DFT results

Calculations on the barium scandium oxide Ba<sub>2</sub>Sc<sub>2</sub>O<sub>5</sub> (C2/m) with r2SCAN+D3(BJ) (remark: doubtful: it includes the strain energy of another functional's geometry) yield an E<sub>f</sub> of -3.43 eV atom⁻¹.

Calculations on NaSr<sub>4</sub>B<sub>3</sub>N<sub>6</sub> (Im-3m) with r2SCAN yield an E<sub>f</sub> of -1.30 eV atom⁻¹.

Calculations on Y<sub>3</sub>Sb<sub>2</sub>S (P-3m1) with r2SCAN+SOC yield an E<sub>f</sub> of -1.67 eV atom⁻¹.

With SG4, we obtain for the cesium indium sulfide CsInS<sub>2</sub> (I-4m2) an E<sub>f</sub> of -0.87 eV atom⁻¹.

Calculations on intermetallic Ti<sub>3</sub>WRu<sub>2</sub> (P4/mmm) with r2SCAN+SOC yield an E<sub>f</sub> of -0.54 eV atom⁻¹.

With HSE06, we obtain for intermetallic Ti<sub>2</sub>NiAg (P4mm) an E<sub>f</sub> of -0.14 eV atom⁻¹.

With PET-OMat-S (machine-learned potential), we obtain for the iron cobalt tin silicide FeCoSn<sub>3</sub>Si (C2) an E<sub>f</sub> of 0.04 eV atom⁻¹.

Calculations on VSTe (R-3m) with HSE06+D3(BJ) yield an E<sub>f</sub> of -0.86 eV atom⁻¹.

With PBEsol, we obtain for PbGe3O8 (Cmmm) an E<sub>f</sub> of -1.47 eV atom⁻¹.

Calculations on ordered MnAs<sub>1.5</sub>P<sub>2.5</sub> (P1) with PBEsol yield an E<sub>f</sub> of -0.29 eV atom⁻¹.

Calculations on the beryllium zinc telluride BeZnTe<sub>2</sub> (Pmc2<sub>1</sub>) with r2SCAN yield an E<sub>f</sub> of -0.50 eV atom⁻¹.

With vdW-DF2, we obtain for Ni6FeSb (Cmmm) an E<sub>f</sub> of 0.03 eV atom⁻¹.

Calculations on Ti2ZrVGe2 (P-4m2) with vdW-DF3-opt2 yield an E<sub>f</sub> of -0.51 eV atom⁻¹.

Calculations on Ga2BiSbSe8 (Cmmm) with HSE06 yield an E<sub>f</sub> of -0.01 eV atom⁻¹.

Calculations on intermetallic Sc<sub>6</sub>Ir<sub>3</sub>NiPd<sub>2</sub> (Cmmm) with TM yield an E<sub>f</sub> of -0.81 eV atom⁻¹.

Calculations on K<sub>2</sub>CsI<sub>2</sub>Br (Immm) with r2SCAN yield an E<sub>f</sub> of -1.91 eV atom⁻¹.

Calculations on intermetallic LaPdNiZn (R3m) with r2SCAN yield an E<sub>f</sub> of -0.54 eV atom⁻¹.

Calculations on Hf<sub>2</sub>Ti<sub>4</sub>CN<sub>5</sub> (P3m1) with HSE06 (remark: doubtful: it includes the strain energy of another functional's geometry) yield an E<sub>f</sub> of -1.66 eV atom⁻¹.

With HSE06, we obtain for intermetallic Ti<sub>3</sub>Cu<sub>2</sub>Al (P4/mmm) (remark: doubtful: it includes the strain energy of another functional's geometry) an E<sub>f</sub> of -0.12 eV atom⁻¹.

Calculations on intermetallic Pd<sub>2</sub>AlSn<sub>3</sub> (Pn-3m) with PBEsol yield an E<sub>f</sub> of -0.45 eV atom⁻¹.

With AM05, we obtain for K2NaLiTeSe (I212121) (remark: doubtful: it includes the strain energy of another functional's geometry) an E<sub>f</sub> of -1.03 eV atom⁻¹.

Calculations on Ga3In2As4Sb (Imm2) with r2SCAN yield an E<sub>f</sub> of -0.35 eV atom⁻¹.

Calculations on YScSeS (Pm) with PBEsol yield an E<sub>f</sub> of -1.92 eV atom⁻¹.

With PBEsol, we obtain for Lu<sub>2</sub>Zn<sub>2</sub>AsSbO<sub>2</sub> (P4mm) an E<sub>f</sub> of -1.70 eV atom⁻¹.

Calculations on ordered Hf<sub>0.75</sub>Zr<sub>0.25</sub> (Pmm2) with PBEsol yield an E<sub>f</sub> of 0.00 eV atom⁻¹.

Calculations on Cu2HgSnTe4 (I-42m) with PBEsol yield an E<sub>f</sub> of -0.12 eV atom⁻¹.

Calculations on Pb3HgSn2Te6 (Amm2) with r2SCAN yield an E<sub>f</sub> of -0.33 eV atom⁻¹.

With PET-MAD-S 1.6+D3(BJ) (machine-learned potential), we obtain for Sr<sub>2</sub>H<sub>4</sub>Se<sub>3</sub>S (Cm) an E<sub>f</sub> of -0.96 eV atom⁻¹.

Calculations on CdInPTe (R3m) with PBEsol yield an E<sub>f</sub> of -0.24 eV atom⁻¹.

Calculations on intermetallic Zn<sub>7</sub>Al (Fm-3m) with PET-MAD-S 1.6 (machine-learned potential) yield an E<sub>f</sub> of 0.02 eV atom⁻¹.

With PBEsol, we obtain for AgSc2Au (Fm-3m) an E<sub>f</sub> of -0.58 eV atom⁻¹.

With PET-MAD-S 1.6 (machine-learned potential), we obtain for the silver rubidium gallium fluoride AgRb<sub>2</sub>GaF<sub>6</sub> (P-3m1) an E<sub>f</sub> of -2.65 eV atom⁻¹.